[HSE06 (relaxed in HSE06)] pair of hydrogen atoms in a single oxygen vacancy in a-InGaZnO4 at a low density of 5.53 g/cm³, average over sites (remark: a learned potential made the glass; not checked against measurements): lowest single-hop barrier (charge 0, from two H on metals to H2) = 1.50 eV, lowest single-hop barrier (charge 0, from two H on metals to one H on metal and a hydroxyl) = 1.65 eV
[HSE] an O vacancy in amorphous Ga-Zn oxide (Ga:Zn = 2:1), mean over 4 sites with 2 Ga + 2 Zn around the O site (remark: a learned potential made the glass; not checked against measurements): lowest single-hop barrier (charge +2, the vacancy moves) = 0.64 eV
[HSE] interstitial H in amorphous In-Ga-Zn-O with an In:Ga:Zn atomic ratio of 2:2:1, mean over 3 sites in a 1 In + 1 Zn environment (remark: a learned potential made the glass; not checked against measurements; in r2SCAN it would probably ionise first at some sites): lowest single-hop barrier (charge -1, H moves among the metals) = 0.55 eV
[HISS] an O vacancy in amorphous Ga-Zn oxide (Ga:Zn = 5:1), mean over sites (remark: a learned potential made the glass; not checked against measurements; only 4 of 32 sites gave a value; in r2SCAN it would probably ionise first at some sites): lowest single-hop barrier (charge 0, the O about it rearrange, while its electrons stay on the same two metals) = 1.38 eV
[r²SCAN] molecule of H2 occupying an interstice in an amorphous oxide of In and Zn in the atomic ratio 1:5, average over sites adjacent to voids (remark: a learned potential made the glass; not checked against measurements): lowest single-hop barrier (charge 0, from H2 to one H on metal and a hydroxyl) = 0.48 eV, lowest single-hop barrier (charge 0, H2 moves to another place) = 0.71 eV
[HSE] an O vacancy in amorphous In-Zn oxide (In:Zn = 5:1), mean over 9 sites with 4 In around the O site (remark: a learned potential made the glass; not checked against measurements): lowest single-hop barrier (charge +2, the vacancy moves) = 0.63 eV
[HSE06 (relaxed in HSE06)] interstitial H in amorphous In-Ga-Zn-O with an In:Ga:Zn atomic ratio of 1:3:6, average over sites (remark: a learned potential made the glass; not checked against measurements; only 16 of 32 sites gave a value; a larger cell would probably lower r2SCAN's barrier at some sites): lowest single-hop barrier (charge -1, from H on metal to a hydroxyl) = 1.25 eV
[HSE06 (relaxed in HSE06)] H_O in a-InZnO (In:Zn = 2:1), average over sites (remark: a learned potential made the glass; not checked against measurements; in r2SCAN it would probably ionise first at some sites): lowest single-hop barrier (charge +1, from H on metal to a hydroxyl) = 1.20 eV, lowest single-hop barrier (charge +1, H moves among the metals) = 1.22 eV
[HSE] H_O in a-InZnO (In:Zn = 1:2), mean over 5 sites in a 1 In + 3 Zn environment (remark: a learned potential made the glass; not checked against measurements; in r2SCAN it would probably ionise first at some sites): lowest single-hop barrier (charge +1, from H on metal to a hydroxyl) = 1.06 eV, lowest single-hop barrier (charge +1, H moves among the metals) = 1.57 eV
[HSE] H interstitial in amorphous In-Ga-O (In:Ga = 2:1), averaged over 3 sites surrounded by 1 In (remark: a learned potential made the glass; not checked against measurements; in r2SCAN it would probably ionise first at some sites): lowest single-hop barrier (charge -1, H moves among the metals) = 0.64 eV
[HSE] vacant O site in amorphous In–Ga–Zn oxide (In:Ga:Zn = 3:2:1), 2 In, 1 Ga and 1 Zn in the first coordination shell of the O site, averaged over 4 sites (remark: a learned potential made the glass; not checked against measurements): lowest single-hop barrier (charge +2, the vacancy moves) = 0.60 eV
[HSE06 (relaxed in HSE06)] H interstitial in amorphous In-Ga-O (In:Ga = 1:5), average over sites (remark: a learned potential made the glass; not checked against measurements; in r2SCAN it would probably ionise first at some sites): lowest single-hop barrier (charge -1, H moves among the metals) = 0.81 eV
[HSE] an O vacancy in amorphous In-Ga oxide (In:Ga = 1:2), mean over sites (remark: a learned potential made the glass; not checked against measurements): lowest single-hop barrier (charge +2, the vacancy moves) = 0.72 eV
[HSE06 (relaxed in HSE06)] two H at a single O vacancy site in amorphous In Zn oxide with In and Zn in the atomic ratio 1:3, average over sites (remark: a learned potential made the glass; not checked against measurements; in r2SCAN it would probably ionise first at some sites; a larger cell would probably lower r2SCAN's barrier at most sites): lowest single-hop barrier (charge 0, from two H on metals to H2) = 1.29 eV
[HSE] vacant O site in amorphous In–Ga–Zn oxide (In:Ga:Zn = 3:1:2), 1 In, 1 Ga and 2 Zn in the first coordination shell of the O site, averaged over 4 sites (remark: a learned potential made the glass; not checked against measurements): lowest single-hop barrier (charge +2, the vacancy moves) = 0.84 eV
[HSE] interstitial H in amorphous In-Ga-Zn-O with an In:Ga:Zn atomic ratio of 2:3:1, average over sites (remark: a learned potential made the glass; not checked against measurements): lowest single-hop barrier (charge +1, the proton moves to another O) = 0.64 eV
[HSE06 (relaxed in HSE06)] H interstitial in amorphous In-Ga-O (In:Ga = 1:1), average over sites (remark: a learned potential made the glass; not checked against measurements): lowest single-hop barrier (charge +1, the proton moves to another O) = 0.73 eV
[HSE] interstitial H in amorphous In-Ga-Zn-O with an In:Ga:Zn atomic ratio of 1:2:1, mean over 3 sites in a 1 In + 1 Ga environment (remark: a learned potential made the glass; not checked against measurements; in r2SCAN it would probably ionise first at some sites; a larger cell would probably lower r2SCAN's barrier at some sites): lowest single-hop barrier (charge -1, from H on metal to a hydroxyl) = 0.93 eV
[HISS] an O vacancy holding one H in amorphous In-Zn oxide (In:Zn = 1:1), mean over sites (remark: a learned potential made the glass; not checked against measurements; in r2SCAN it would probably ionise first at some sites): lowest single-hop barrier (charge +1, from H on metal to a hydroxyl) = 1.44 eV
[HSE] an O vacancy in amorphous In-Ga-Zn oxide (In:Ga:Zn = 4:1:1), mean over 5 sites with 2 In + 1 Ga around the O site (remark: a learned potential made the glass; not checked against measurements): lowest single-hop barrier (charge +2, the vacancy moves) = 0.66 eV
[HSE] O-site vacancy in the amorphous phase of Ga2O3, average over sites (remark: a learned potential made the glass; not checked against measurements): lowest single-hop barrier (charge +2, the vacancy moves) = 0.59 eV
[HSE] interstitial H in amorphous Ga-Zn oxide (Ga:Zn = 1:5), mean over 3 sites with 1 Zn around the site (remark: a learned potential made the glass; not checked against measurements): lowest single-hop barrier (charge -1, H moves among the metals) = 0.64 eV
[DD-PBE0] O vacancy holding two H in amorphous In-Ga-Zn oxide (In:Ga:Zn = 4:2:3), average over sites (remark: a learned potential made the glass; not checked against measurements; in r2SCAN it would probably ionise first at some sites; a larger cell would probably lower r2SCAN's barrier at some sites): lowest single-hop barrier (charge 0, from two H on metals to one H on metal and a hydroxyl) = 1.01 eV
[HISS] two H at a single O vacancy site in amorphous In Ga oxide with In and Ga in the atomic ratio 3:1, average over sites (remark: a learned potential made the glass; not checked against measurements; in r2SCAN it would probably ionise first at some sites; a larger cell would probably lower r2SCAN's barrier at most sites): lowest single-hop barrier (charge 0, from two H on metals to one H on metal and a hydroxyl) = 1.40 eV